Calculated properties

| Formula | Symmetry | System | Method | Remark | Result |
|---|---|---|---|---|---|
| cubic BAs | F-43m | defect pair of C on the As site and a H interstitial, charge 0, C3v symmetry, local vibrational mode: the 9th highest of 9, degenerate, in a phonon gap | r2SCAN | its lab check passed, but had no case like this | harmonic vibrational frequency 423 cm⁻¹; harmonic frequency with ¹³C substituted for ¹²C at the defect C atom 417 cm⁻¹; harmonic frequency with ¹⁰B replacing one ¹¹B atom 1.42 Å from the defect's H 433 cm⁻¹ |
| amorphous SiO2 with 4.1 OH per nm² | - | band of the Si-O stretch of O bonded to Hf and Si (mixed with the Hf-O stretch of O bonded to Hf and Si; one mode per cell) at the reacting site before the step O-H* + O-HfI3* → (O)2HfI2* + HI (earlier: HfI4 binds at O-H and loses I as HI), 1.5 nm² cell | rev-vdW-DF2 | such values missed their lab check in r2SCAN+rVV10; one small patch, and a learned potential made the glass | harmonic frequency 1035 cm⁻¹ |
| (0001) surface of β-Si3N4 bearing 6.0 NH2 and 6.0 NH per square nanometer | - | band of the wag of NH2 bonded to Hf and Si (one mode per cell) at the reacting site after the step N-Hf(NH2)(NEtMe)2* + NH3 → N-Hf(NH2)2(NEtMe)* + HNEtMe (earlier: Hf(NEtMe)4 binds at N-H and loses NEtMe as HNEtMe, then NH3 replaces the grafted group's NEtMe with NH2, releasing HNEtMe), in-plane cell area of 1.5 nm² | rev-vdW-DF2 | such values missed their lab check in r2SCAN+rVV10; the product may have lower forms | harmonic frequency 809 cm⁻¹ |
| AlN(10-10), with one OH on each top Al and one H on each top N | - | band of the symmetric N-C stretch of CH3 bonded to N (mixed with the rock of CH3 bonded to N; 3 modes per cell) at the reacting site after the step O-H* + Hf(NMe2)4 → O-Hf(NMe2)3* + HNMe2, 0.9 nm² cell | r2SCAN+rVV10 | noisy force constants; the product may have lower forms | intensity-weighted centroid of the harmonic frequencies 969 cm⁻¹; harmonic frequency of the deuterated isotopologue (D replacing H) 832 cm⁻¹ |
| a-Al2O3 surface at a coverage of 7.2 OH/nm² | - | band of the bend of OH bonded to two Al (the 3rd highest in wavenumber of 4 such; one mode per cell) at the reacting site after the step O-H* + HfCl4 → O-HfCl3* + HCl, in-plane cell area of 1.1 nm² | PBEsol | such values missed their lab check in r2SCAN+rVV10; one small patch, and a learned potential made the glass; other bonds also changed, which the equation doesn't show; the product may have lower forms | harmonic frequency 962 cm⁻¹ |
| clean Ru(0001) | - | band of the antisymmetric deformation of CH3 bonded to O (2 modes per cell) at the reacting site before the step OMe* → O* + CH3* (earlier: OMe is adsorbed alone), in-plane cell area of 1.0 nm² | rev-vdW-DF2 | such values missed their lab check in r2SCAN+rVV10 | intensity-weighted centroid of the harmonic frequencies 1420 cm⁻¹ |
| clean Mo(110) | - | band of the bend of CH bonded to two C and two Mo (mixed with the skeletal bend at CH bonded to two C and two Mo; the 7th highest in wavenumber of 7 such; 3 modes per cell) at the reacting site after the step RuCp2 → Ru(C5H5)* + C5H5*, in-plane cell area of 1.1 nm² | r2SCAN+rVV10 | such values missed their lab check in r2SCAN+rVV10; the product may have lower forms | intensity-weighted centroid of the harmonic frequencies 758 cm⁻¹; harmonic frequency of the deuterated isotopologue (D replacing H) 580 cm⁻¹ |
| rutile GeO2 | P42/mnm | As on Ge's site next to interstitial H, charge 0, C1 symmetry, local vibrational mode: the highest of 2, mainly a stretch of O-H | PBEsol at r2SCAN's lattice | - | harmonic vibrational frequency 3102 cm⁻¹ |
| amorphous InGaZnO4 with 6.9 OH per nm² | - | band of the Ga-O stretch of O bonded to Ga and Si (one mode per cell) at the reacting site after the step O-SiH2(NEt2)* + H2O → O-SiH2(OH)* + HNEt2 (earlier: SiH2(NEt2)2 binds at O-H and loses NEt2 as HNEt2), 1.2 nm² cell | r2SCAN+rVV10 | such values missed their lab check in r2SCAN+rVV10; one small patch, and a learned potential made the glass; the product may have lower forms | harmonic frequency 533 cm⁻¹; harmonic frequency of the deuterated isotopologue (D replacing H) 483 cm⁻¹ |
| clean Co(0001) | - | gain peak (mostly the up-and-down vibration of H bonded to three Co) in the infrared difference spectrum (after less before, reacting groups only, field normal to the surface, 20 cm-1 line width) of the step aniline → NHPh* + H* (aniline dissociates at a bond to H), in-plane cell area of 0.8 nm² | r2SCAN+rVV10 | such values missed their lab check in r2SCAN+rVV10; the product may have lower forms | harmonic frequency 1158 cm⁻¹ |
| hydroxylated monoclinic HfO2(-111), with 2.3 terminal OH and 2.3 bridging OH per nm² | - | band of the O-H stretch of hydrogen-bonded OH bonded to two Hf (the highest in wavenumber of 3 such; one mode per cell) at the reacting site after the step O-H* + TiCl4 → O-TiCl3* + HCl, 1.3 nm² cell | r2SCAN+rVV10 | such values missed their lab check in r2SCAN+rVV10; the product may have lower forms | harmonic frequency 3588 cm⁻¹; harmonic frequency of the deuterated isotopologue (D replacing H) 2612 cm⁻¹ |
| ZnTe | F-43m | defect pair of N on the Te site and the Te vacancy, charge +1, Cs symmetry, local vibrational mode: the 2nd highest of 6 found about its light atoms | RPBE at r2SCAN's lattice | the structure may be metastable in r2SCAN; further local modes may be missing | ω_harm (64-site cell, 1 k-point) 507 cm⁻¹ |
| GaAs(110), with one OH on each top Ga and one H on each top As | - | band of the Ga-O stretch of OH bonded to Ga (3 modes per cell) at the reacting site after the step O-H* + SiMe3(NMe2) → O-SiMe3* + HNMe2, 1.4 nm² cell | rev-vdW-DF2 | the product may have lower forms | intensity-weighted centroid of the harmonic frequencies 589 cm⁻¹ |
| wurtzite ZnO | P63mc | defect pair of N on the O site and the O vacancy, charge +2, Cs symmetry, local vibrational mode: the only one | PBEsol at r2SCAN's lattice | its lab check passed, but had no case like this | harmonic vibrational frequency 660 cm⁻¹ |
| bare C-type In2O3(111) | - | band of the antisymmetric Mo-O stretch of O bonded to In and Mo (2 modes per cell) at the reacting site after the step MoO2Cl2 → MoO2Cl* + Cl*, in-plane cell area of 1.8 nm² | r2SCAN+rVV10 | such values missed their lab check in r2SCAN+rVV10; other bonds also changed, which the equation doesn't show; noisy force constants; the product may have lower forms | intensity-weighted centroid of the harmonic frequencies 879 cm⁻¹ |
| 4H-SiC | - | defect pair of P on the Si site and Sc on the Si site, 4H polytype, charge +1, C1 symmetry, local vibrational mode: the only one, mostly of atoms other than the defect's P, in a phonon gap | RPBE at r2SCAN's lattice | its lab check passed, but had no case like this | harmonic vibrational frequency 662 cm⁻¹ |
| clean Ir(111) | - | band of the skeletal bend at N bonded to two C and two Ir (mixed with the skeletal bend at Ir bonded to 9 Ir and N; the 3rd highest in wavenumber of 3 such; one mode per cell) at the reacting site after the step Hf(NMe2)4 → Hf(NMe2)3* + NMe2*, in-plane cell area of 1.0 nm² | r2SCAN+rVV10 | such values missed their lab check in r2SCAN+rVV10; the product may have lower forms | harmonic frequency 329 cm⁻¹; harmonic frequency of the deuterated isotopologue (D replacing H) 296 cm⁻¹ |
| O/W(110) (2×1), 0.5 ML in threefold hollow sites | - | band of the Si-O stretch of O bonded to Si and three W (mixed with the symmetric W-O stretch of O bonded to Si and three W; one mode per cell) at the reacting site after the step SiMe3(NMe2) → SiMe3* + NMe2*, in-plane cell area of 1.1 nm² | r2SCAN+rVV10 | such values missed their lab check in r2SCAN+rVV10; the product may have lower forms | harmonic frequency 741 cm⁻¹; harmonic frequency of the deuterated isotopologue (D replacing H) 747 cm⁻¹ |
| wurtzite GaN | - | defect pair of Be on the Ga site and F on the N site, charge +1, Cs symmetry, local vibrational mode: the 3rd highest of 5, in a phonon gap | HSE06 at r2SCAN's lattice | its lab check passed, but had no case like this | harmonic vibrational frequency 467 cm⁻¹ |
| zinc-blende CdTe | - | defect pair of P on the Te site and a H interstitial, charge 0, C3v symmetry, local vibrational mode: the highest of 4, mainly a stretch of P-H | HSE06 at r2SCAN's lattice | the structure may be metastable in r2SCAN | ω_harm (64-site cell, 1 k-point) 2334 cm⁻¹ |
| 2H-WS2 | - | C on the S site, 2H polytype, at the measured lattice, charge -2, C3v symmetry, local vibrational mode: the 3rd highest of 3, mostly of atoms other than the defect's C, in a phonon gap | RPBE | its lab check passed, but had no case like this | harmonic vibrational frequency 191 cm⁻¹ |
| antiferrodistortive SrTiO3 | - | defect pair of Al on the Ti site and a H interstitial, charge 0, C1 but nearly Cs symmetry, local vibrational mode: the highest of 3, mainly a stretch of O-H | r2SCAN | the perfect host has unstable modes in r2SCAN | harmonic vibrational frequency 3593 cm⁻¹; harmonic frequency with the defect's H replaced by D 2615 cm⁻¹; harmonic vibrational frequency with ¹⁸O substituted for ¹⁶O at an O site 0.97 Å from the defect H atom 3582 cm⁻¹ |
| diamond cubic Si | Fd-3m | Pt on Si's site next to interstitial Li, charge -1, Cs symmetry, local vibrational mode: the only one, mainly a stretch of Si-Li | RPBE at r2SCAN's lattice | the ground state's spin is unsure | ω_harm (64-site cell, 1 k-point) 531 cm⁻¹ |
| otherwise H-covered Si0.25Ge0.75(001)-2×1 | - | band of the symmetric Si-B stretch of BH2 bonded to two Si (one mode per cell) at the reacting site after the step B2H6(g) → BH3* + BH3(g) (at the two atoms of one dimer (bare Si and bare Si)), 2.5 nm² cell | r2SCAN+rVV10 | the product may have lower forms | harmonic frequency 599 cm⁻¹ |
| ordered Hf0.5Zr0.5O2 | Pc | defect pair of W on the Hf site and a H interstitial, polar orthorhombic phase, Hf and Zr in alternate (001) planes, charge -1, C1 symmetry, local vibrational mode: the 3rd highest of 3 | HSE06 at r2SCAN's lattice | - | harmonic vibrational frequency 955 cm⁻¹ |
| hexagonal La2O3 | - | defect pair of Al on the La site and Ge on the La site, charge -3, at a 4-fold site of O, C1 symmetry, local vibrational mode: the 2nd highest of 4, mainly a stretch of O-Al | RPBE at r2SCAN's lattice | its lab check passed, but had no case like this | harmonic vibrational frequency 661 cm⁻¹ |
| molybdenite (MoS2) | P63/mmc | defect pair of N on the S site and the S vacancy, 2H polytype, at the measured lattice, charge -1, C3v symmetry, local vibrational mode: the highest of 2, 2-fold degenerate | PBEsol | - | harmonic vibrational frequency 661 cm⁻¹ |
| ZB ZnS(110) at a coverage of 1 H2S per top-layer Zn (2/3 as H2S*, 1/3 as SH* + H*) | - | band of the bend of SH bonded to Zn (one mode per cell) at the reacting site before the step S-H* + HfCl4 → S-HfCl3* + HCl, in-plane cell area of 1.2 nm² | rev-vdW-DF2 | - | harmonic frequency 565 cm⁻¹ |
| CuAu-I ordered In0.5Ga0.5As | P-4m2 | defect pair of Be on the Ga site and Te on the As site, In and Ga in alternate (001) planes (the real alloy is mostly random), charge 0, Cs symmetry, local vibrational mode: the highest of 3, mainly a stretch of As-Be | RPBE at r2SCAN's lattice | - | ω_harm (64-site cell, 1 k-point) 502 cm⁻¹ |
| otherwise H-passivated (110) surface of Ge | - | loss peak (mostly the Ge-H stretch of GeH bonded to three Ge; the lower in wavenumber of 2 such) in the infrared difference spectrum (after less before, reacting groups only, field normal to the surface, 20 cm-1 line width) of the step B2H6(g) → BH3* + BH3(g) (at two bonded surface atoms (bare Ge and bare Ge)), in-plane cell area of 1.4 nm² | r2SCAN+rVV10 | the product may have lower forms | harmonic frequency 2021 cm⁻¹ |
| clean Cu(100) | - | band of the antisymmetric C-H stretch of CH3 bonded to N (2 modes per cell) at the reacting site after the step SiMe3(NMe2) → SiMe3* + NMe2*, in-plane cell area of 1.0 nm² | PBEsol | such values missed their lab check in r2SCAN+rVV10; the product may have lower forms | intensity-weighted centroid of the harmonic frequencies 2926 cm⁻¹ |
| bare Rh(111) | - | loss peak (mostly the C-H stretch of CH3 bonded to C; the higher in wavenumber of 2 such) in the infrared difference spectrum (after less before, reacting groups only, field normal to the surface, 20 cm-1 line width) of the step Et* + H* → C2H6 (earlier: C2H6 dissociates at a bond to H), 1.0 nm² cell | r2SCAN+rVV10 | such values missed their lab check in r2SCAN+rVV10; the product may have lower forms | harmonic frequency 3003 cm⁻¹ |